Simulation summary

Zn3WN4 (space group Pmn21) / SevenNet-l3i5 (machine-learned potential) / cell volume per atom 12.6 A^3/atom
PbSiN2 (space group P3m1), two-dimensional (2D) nanosheet, 2 layers / SCAN (remark: doubtful) / work function φ 6.16 eV
PtAuSn3Ge5 (space group P1) / DFT (PBEsol) / mean Ge–neighbor distance (4 nearest neighbors) 2.704 angstrom
ordered MoSe0.5S1.5, two-dimensional (2D) nanosheet / GLLB-SC / electron effective mass 0.48 m_e
ordered TiGaSn0.5Ge0.5 (space group P4mm), As atom occupying a Sn lattice site (AsSn), 1 in 4 / DFT (PBEsol) / a 4.033 angstrom / unit-cell edge length c 6.415 angstrom / avg. dopant–NN distance (9 neighbors) 2.767 angstrom / relative change in mean atomic volume -1.431 %
ordered Si0.375Ge0.625 (space group P-43m) / DFT (PBEsol) / cell volume per atom 21.8 A^3/atom
Tl3AsSe2S (space group Cm), neutral S antisite on the Se site (SSe), 28-atom cell, from the pure elements / DFT (PBE) / formation energy 0.00 eV
ordered SnSi1.5Ge0.5C2 (space group P3m1), (11-20) surface plane, 3.4 Å film / DFT (r2SCAN) / conduction band minimum below the vacuum level 3.81 eV
SnSb2Te4, Bi atom occupying a Sn lattice site (BiSn) in a sheet, under +1% of biaxial strain in its plane, 1 in 4 / rVV10 / work function φ 4.21 eV
CaMgSi (space group Pnma), (001) surface plane, 8.2 Å film / DFT (PBEsol) / conduction band minimum below the vacuum level 2.48 eV
zinc-blende GaAs (space group F-43m), (110) surface, 12.2 Å film / bond-order (force field) / surface energy γ 1.09 J m⁻²; vs measured: surface energy 0.76 J/m² ((110) face, fracture surface energy)
TiTa2W3 (space group P2/m), (100) surface plane, 5.6 Å film / PET-OMAD-S (machine-learned potential) / surface energy γ 3.23 J m⁻²